Computed values

formula & symmetry & theory & remark & net magnetic moment μ [μ_B/atom] \\
\hline
Cu3SbSe4 & I-42m & HSE & - & 0.00 \\
LaRuBr & P$\bar{3}$m1, #164 & r²SCAN+rVV10 & the magnetic order is undecided & 0.14 \\
Pd2CuSn & I4/mmm & r²SCAN & - & 0.00 \\
CsKLiGaF$_6$ & F$\bar{4}$3m, #216 & r²SCAN & - & 0.00 \\
Zr$_5$Sn$_3$B & P6$_3$/mcm, #193 & r²SCAN & - & 0.00 \\
CsSbAsF$_7$ & Cm, #8 & r²SCAN & - & 0.00 \\
PbICl & C2/m, #12 & r²SCAN+rVV10 & - & 0.00 \\
KBaBiSb$_2$ & Imm2, #44 & r²SCAN+rVV10 & - & 0.00 \\